Calculated properties

According to r²SCAN, tetragonal YLa<sub>2</sub>Al in P4mm, No. 99 has an energy of formation of -0.20 eV per atom.

According to PET-OMAD-S (machine-learned potential), trigonal HfY<sub>2</sub>P<sub>3</sub> in P-3m1, No. 164 has an energy of formation of -1.58 eV per atom.

According to r²SCAN, rhombohedral TlNaSe<sub>2</sub> in R-3m, No. 166 has an energy of formation of -0.66 eV per atom.

According to LDA, rhombohedral AlIn<sub>6</sub>Sb<sub>7</sub> in R3m, No. 160 (remark: doubtful: it includes the strain energy of another functional's geometry) has an energy of formation of -0.10 eV per atom.